crystal, symmetry, case, functional, remark, result
glassy HfF4, -, "ligand transfer F* + HCOOH → HCOO* + HF, which hands HCOO to a top Hf atom (originally bonded to 6 F), 1.39 nm² surface cell", HSE06-D3(BJ)//r²SCAN+rVV10, not checked against measurements; one site of one small amorphous model, "adsorption energy E_ads prior to reaction, with negative values for exothermic adsorption -1.49 eV; E_rxn, isolated reactants to isolated products -0.21 eV; E(adsorbed products) − E(separated reactants) -0.52 eV; product desorption energy 0.31 eV; reaction energy from the separated reactants to the separated products, in the surface's lowest form found -0.33 eV"
In-Zn-O in the amorphous phase (In:Zn at. ratio 5:1), -, "In atom (bonded to 6 O; 3.97 Å from the defect) at interstitial H (charge -1; as H on metal; nearest metals In at 1.8 Å, In at 2.3 Å, In at 2.5 Å, In at 3.1 Å and In at 3.1 Å)", r²SCAN, "not checked against measurements; a learned potential made the glass; usually not the lowest form at this charge; includes a lasting rearrangement of the glass; without the cell's charged background, about 0.2 eV higher per unit of positive charge; with the core hole its sign may differ", initial-state ΔBE(In 1s) vs. the In mean in the defect-free film -0.05 eV; defect-induced initial-state shift in the In 1s binding energy of the same atom -0.10 eV
the reaction HfH(NH2)CpCl2* → Hf(NH2)CpCl2* + H* on Hf/N-terminated HfN(100), -, -, RPBE//rev-vdW-DF2, -, forward activation barrier from the adsorbed reactant 0.98 eV
"F/H-terminated GaN(10-10) (F on every top Ga, H on every top N) with 6.1 HF nm⁻² adsorbed", -, "removal of one surface atom as GaF3(g), 0.99 nm² surface cell", HSE06//r²SCAN+rVV10, "not checked against measurements; a rebuilt layer, which a real surface needn't reach; an upper bound", "removal energy at the easiest site found, with any ligands taken from the surface 1.74 eV"
"β-Si3N4(0001) (6.0 NH2/nm², 6.0 NH/nm²)", -, "C atom (in C4FeO4; bonded to O and Fe; one of 4 alike) of the adsorbed product of the step Fe(CO)5 → Fe(CO)4* + CO, at a coverage of 0.67/nm²", HSE06 ΔSCF on r²SCAN+rVV10 geometries, "not checked against measurements; the product may have lower forms; less sure, as electrons probably drifted into a level that the hole pulls down", "core-level C 1s binding-energy shift (relative to C bonded to O and Fe in gaseous Fe(CO)5, a mean over 5 such atoms) -3.09 eV"
"Co(0001) surface, no adsorbates or surface termination groups", -, "reaction SiH3(NiPr2) → SiH3* + NiPr2* (dissociative adsorption), 0.84 nm² surface cell", RPBE//r²SCAN+rVV10, not checked against measurements; crowded by its periodic images, product energy referenced to the separated reactants 0.21 eV
gaseous SnMe3(CF3), -, name: trimethyl(trifluoromethyl)tin, G0W0@ωB97X-D3(BJ)//ωB97X-D3(BJ), not checked against measurements, "EB of occupied level 2 (numbered from the HOMO, degenerate levels grouped) 10.8 eV; EB of occupied level 3 (numbered from the HOMO, degenerate levels grouped) 14.3 eV; EB of occupied level 4 (numbered from the HOMO, degenerate levels grouped) 14.4 eV; EB of occupied level 5 (numbered from the HOMO, degenerate levels grouped) 14.4 eV; EB of occupied level 6 (numbered from the HOMO, degenerate levels grouped) 14.6 eV; EB of occupied level 7 (numbered from the HOMO, degenerate levels grouped) 14.6 eV"
HfO2 with the monoclinic P21/c structure and dual cation substitution by Ca (3.12%) and Mo (3.12%), -, "zero pressure, one Hf30CaMoO64 SQS", HSE, not checked against measurements, calculated VBM–CBM gap (counting any defect levels) 3.03 eV
amorphous Ga-Zn oxide (Ga:Zn = 5:1), -, "O atom (bonded to 3 Ga and 1 Zn; 3.29 Å from the defect) at an O vacancy (charge +2; the missing O was bonded to 3 Ga; nearest metals Ga at 1.9 Å, Ga at 2.6 Å, Ga at 2.8 Å, Ga at 3.0 Å and Ga at 3.0 Å)", HSE06 on r²SCAN geometries, such values missed their lab check; a learned potential made the glass; includes a lasting rearrangement of the glass, ¹⁷O quadrupolar coupling constant C_Q 5.14 MHz
Nb2N, P-31m, "O trapped at a vacancy of N, the lowest of the inequivalent N sites", r²SCAN, not checked against measurements; includes the vacancy's move to another kind of site, common logarithm of the vacancy content per matrix atom that puts half of the O in O–vacancy complexes at 100 °C -23.8; common logarithm of the vacancy content per matrix atom that puts half of the O in O–vacancy complexes at 400 °C -13.4; common logarithm of the vacancy content per matrix atom that puts half of the O in O–vacancy complexes at 800 °C -8.5
polar Pca2₁ phase of Hf0.5Zr0.5O2 with 6.25 cat.% Al and F on 3.12% of anion sites, -, "stress-free, one SQS (Hf15Zr15Al2O62F2), homogeneous switching, polar layers become spacers and spacers become polar", r²SCAN+rVV10, not checked against measurements; another path to the same state is lower, "transition-state energy for polarization switching, relative to the initial polar state 67.4 meV per formula unit"
saddle point for the gas-phase Ga(C2H5)I2 + HI → GaI3 + C2H6 protonolysis reaction, -, singlet reaction channel, ωB97X-D3(BJ), -, H-C distance (forming bond) 1.60 Å; Mayer bond order between the bond-forming H and C atoms 0.20
Ta (tantalum), #136, "substitutional Be (Be_Ta), most stable of the symmetry-inequivalent sites", optB86b-vdW on r²SCAN geometries, not checked against measurements, "dissolution energy of Be, referenced to bulk Be 0.38 eV"
PFO* on Rh(100), -, -, rev-vdW-DF2, this method missed its lab check, formation energy w.r.t. H2O(g) + PH3(g) + HF(g) + H2(g) -2.94 eV
Zn2SnO4 (P4122) with 3.12% H substitution for O (1.5×10²¹ cm⁻³), -, "neutral periodic dopants (3 Zn, 1 Sn neighbours), undoped r2SCAN lattice, 1 site symmetry, no spin-orbit", r²SCAN, not checked against measurements, "Fermi level position above the CBM (pristine host, same electron density, compensating jellium) 1.388 eV"
TiB2 (titanium diboride), #191, "added Zn atom, kick-out configuration on an B site", r²SCAN, -, Bader charge on Zn -0.34 e; Zn magnetic moment 0 μ_B; relaxation volume 19.1 Å^3; minimum Zn-B distance 1.92 Å; minimum Zn-Ti distance 2.43 Å
HfZrO4 (HZO), #7, "Hf-site W neighboring Hf-site Y (W_Hf–Y_Hf), polar orthorhombic polymorph, (001) planes occupied alternately by hafnium and zirconium, defect with net charge 0, electron spin 1/2 and symmetry close to C1", DD-PBE0 on HSE06 geometries, -, total spin-up minus spin-down population of the Hf atoms 0.00 electrons; total spin-up minus spin-down population of the O atoms 0.22 electrons; total spin-up minus spin-down population of the W atoms 0.74 electrons; total spin-up minus spin-down population of the Y atoms 0.00 electrons; total spin-up minus spin-down population of the Zr atoms 0.03 electrons
CuAl2, I4/mcm, "free-standing 1.12 nm thick (101) film, 18 atomic layers, both faces Al-terminated and cut 0.34 Å above the next Cu layer, with 4.3 Cl atoms/nm² adsorbed in an ordered layer on the top face, 300 K, current along [010]", PBEsol on rescaled r²SCAN geometries, not checked against measurements, ballistic Landauer conductance per unit width at μ − EF = -0.2 eV 8.79 G₀/nm; ballistic Landauer conductance per unit width at μ − EF = -0.1 eV 7.88 G₀/nm; ballistic Landauer conductance per unit width at μ − EF = +0.1 eV 7.40 G₀/nm; ballistic Landauer conductance per unit width at μ − EF = +0.2 eV 7.41 G₀/nm
Si dangling bond (backed by two O and one Si) with added CH3 near the interface of SiO2 on Si(110), -, "depth in a-SiO2 = 1.4 Å, relative to interface 1", r²SCAN, "one site in one model; the site was built around H, so may be tight; a lower structure may be missing; not checked against measurements", "binding energy (positive if bound) relative to a free CH3 radical, charge 0 before and after 3.20 eV; CH3 removal energy to a free CH3 radical with EF at the silicon valence-band maximum 2.91 eV; CH3-radical binding energy, positive if bound, Fermi level at the gap center of Si 3.20 eV; passivation energy relative to a free CH3 radical (positive for binding), EF at the conduction-band edge of Si 3.20 eV"
gaseous SiFCl2, -, name: dichlorofluorosilyl radical, G0W0@ωB97X-D3(BJ)//ωB97X-D3(BJ), not checked against measurements, "EB of occupied level 7 (numbered from the HOMO, degenerate levels grouped) 14.3 eV; EB of occupied level 8 (numbered from the HOMO, degenerate levels grouped) 14.6 eV; EB of occupied level 9 (numbered from the HOMO, degenerate levels grouped) 16.1 eV; EB of occupied level 10 (numbered from the HOMO, degenerate levels grouped) 16.6 eV; EB of occupied level 11 (numbered from the HOMO, degenerate levels grouped) 16.8 eV; EB of occupied level 12 (numbered from the HOMO, degenerate levels grouped) 19.2 eV"
GaP(110) surface without adsorbates, -, "reaction Te (adatom) + P (top layer) → Te (top layer) + P (adatom) (an adatom's exchange into the top layer), 1.25 nm² surface cell", HSE06-D3(BJ)//r²SCAN+rVV10, not checked against measurements, ΔE‡ 1.09 eV; backward reaction barrier 0.54 eV
ferroelectric orthorhombic hafnium oxide, -, "O-site C neighboring Hf-site Y (C_O–Y_Hf), most stable geometry for each charge state", HSE, the supercell may bias an open shell's anisotropy; its two charges lie on unlike sites or axes; not checked against measurements, "ε(0/-1) − E_VBM at ΔV/V = -1.5% (hydrostatic) 3.353 eV; ε(0/-1) − E_VBM at ΔV/V = +1.5% (hydrostatic) 3.325 eV; thermodynamic transition level ε(0/-1) relative to the valence band maximum under +2% biaxial strain in the (001) plane 3.911 eV; CTL (0/-1) referenced to the valence band edge at +1% strain, uniaxial loading along [100] 3.404 eV"
gas-phase oxidative insertion of Rh(Me-amd)(CO) into SiH2Cl2 to form RhH(Me-amd)(SiHCl2)(CO), -, "Me-amd: N,N'-dimethylacetamidinate", ωB97X-D3(BJ), -, Hirshfeld partial charge on Rh in the reaction product 0.26 e
gaseous NbBr3, -, name: niobium tribromide, G0W0@ωB97X-D3(BJ)//ωB97X-D3(BJ), not checked against measurements, "EB of occupied level 1 (numbered from the HOMO, degenerate levels grouped) 8.1 eV; EB of occupied level 2 (numbered from the HOMO, degenerate levels grouped) 8.9 eV; EB of occupied level 3 (numbered from the HOMO, degenerate levels grouped) 10.8 eV; EB of occupied level 4 (numbered from the HOMO, degenerate levels grouped) 11.3 eV; EB of occupied level 5 (numbered from the HOMO, degenerate levels grouped) 11.5 eV; EB of occupied level 6 (numbered from the HOMO, degenerate levels grouped) 11.7 eV"